Crystal & Space group & Case & Method & Remark & Result \\
\hline
PdPt3Ge2 & Pmc21 & - & LDA & doubtful: it includes the strain energy of another functional's geometry & heat of formation -0.42 eV atom⁻¹ \\
Nb4W2Mo3 & P-3m1 & Hf substituting for Nb (14-fold site), 1 in 16 & r2SCAN+D3(BJ)-ATM & - & substitution energy E_sub 0.32 eV \\
trigonal Al₅BN₃As₃ & #156 & substitutional phosphorus on the nitrogen site (site 1 of 3), 1 in 12 & HSE & - & D(E) averaged from about 0.4 eV below to about 0.4 eV above E_F 0.060 states/eV per atom \\
orthorhombic GaAl₃PSb₃ & #38 & - & r²SCAN & - & unit cell dimension a 4.230 Å; unit-cell parameter b 8.484 Å; length of lattice vector c 11.97 Å \\
orthorhombic Sc₇Ge₂Te₂ & #44 & neutral germanium self-interstitial, 33-atom cell, from the pure elements & r²SCAN & - & formation enthalpy -0.08 eV \\
orthorhombic intermetallic Zr₃Ga₅ & #63 & substitutional titanium on the zirconium site (9-fold site), 1 in 12 & GGA-PBEsol & - & D(E) averaged from about 0.4 eV below to about 0.4 eV above E_F 0.384 states/eV per atom \\
triclinic radium iodide RaI₄ & #2 & substitutional sulfur on the iodine site (site 2 of 4), 1 in 24 & HSE & - & calculated largest spacing between adjacent energy levels near the Fermi level 1.317 eV; calculated ε(lowest unoccupied) − ε(highest occupied) 1.024 eV; total spin magnetic moment of the cell 1 μB; maximum local spin moment 0.279 μB \\
monoclinic intermetallic Mn₂Co₈Al₅In & #10 & - & HSE & - & D(E) averaged from about 0.4 eV below to about 0.4 eV above E_F 0.335 states/eV per atom; spin polarization around the Fermi energy -16.22 %; maximum local spin moment 3.674 μB \\
hexagonal titanium cobalt phosphide TiCo₆P₄ & #187 & substitutional sulfur on the phosphorus site (6-fold site), 1 in 12 & GGA-PBEsol & - & D(E) averaged from about 0.4 eV below to about 0.4 eV above E_F 0.828 states/eV per atom \\
monoclinic intermetallic Zr₂CoGa & #11 & substitutional niobium on the zirconium site (16-fold site), 1 in 16 & rMS-RPBEl & - & D(E) averaged from about 0.4 eV below to about 0.4 eV above E_F 0.829 states/eV per atom \\
chalcopyrite cadmium tin diarsenide & - & substitutional molybdenum on the tin site, 1 in 8 & r²SCAN & - & total spin magnetic moment of the cell 2 μB; maximum local spin moment 1.387 μB \\
monoclinic Cu₄Zn₂Sn₂SeS₃Te₄ & #8 & - & PET-OMat-S (machine-learned potential) & - & atomic volume 25.1 Å3/atom \\
MgGa3 & Pm-3m & (111) surface, 7.2 Å film & HSE & - & E_vac − E_F 4.00 eV \\
ilmenite-type ZnSnO3 & R-3 & Fe substituting for Zn, 1 in 8 & r²SCAN & doubtful & substitution energy E_sub 0.77 eV \\
monoclinic cesium zinc bromide CsZnBr₃ & #12 & - & GAM & doubtful & orientationally averaged effective hole mass (harmonic average) 1.627 mₑ \\
trigonal dihafnium sulfide (Hf₂S) & #164 & (112̄0) face, 10.3 Å film & optB88-vdW & - & D(E) averaged from about 0.2 eV below to about 0.2 eV above E_F 0.610 states/eV per atom \\